Cu4Pt [I4/m, #87], (001) surface, thickness t = 3.7 Å / r²SCAN+SOC / work function φ 4.93 eV
MoTa5 [P4/mmm, #123], (110) surface, thickness t = 9.2 Å / v2-sregTM / work function φ 4.86 eV
In5Pt [I4/mcm, #140], (100) surface, thickness t = 3.5 Å / r2SCAN / work function φ 4.01 eV
InTe, neutral indium vacancy in a sheet, 36-site supercell / PBEsol / work function φ 5.27 eV
YCoGe2 [Cmcm], (100) surface, 4.1 Å film / SG4 / work function φ 3.48 eV
Co2ZnGe [P4/mmm], (110) surface, 6.0 Å film / r2SCAN / work function φ 4.78 eV
Pt4NiAu [P4/mmm], (101) surface, 10.7 Å film / PBEsol / work function φ 5.26 eV
Co7Rh3 [Amm2, #38], (110) surface, thickness t = 7.8 Å / PBEsol / work function φ 4.67 eV
La6CN2 [P-1], (110) surface, 9.2 Å film / LDA / work function φ 2.75 eV
MnIr3 [P-6m2], (11-20) surface, 8.0 Å film / PBEsol (remark: doubtful) / work function φ 4.83 eV
Ti3Ru2Pt [P4/mmm], (101) surface, 5.9 Å film / HSE06 / work function φ 3.64 eV
ZrPtSi [P63mc], (10-10) surface, 3.6 Å film / r2SCAN / work function φ 4.70 eV
Ag3In3Zn [P6_3/mmc, #194], (0001) surface, thickness t = 8.9 Å / HISS / work function φ 4.21 eV
PdRh2Ru [R-3m, #166], (11-20) surface, thickness t = 8.0 Å / r2SCAN / work function φ 4.48 eV
Ag4Pd5Zn [P4/mmm, #123], (110) surface, thickness t = 8.0 Å / rev-vdW-DF2 / work function φ 4.96 eV
GeSe4Sn, antimony-for-tin substitution in a sheet, 1-in-4 replacement / WC (remark: doubtful) / work function φ 5.55 eV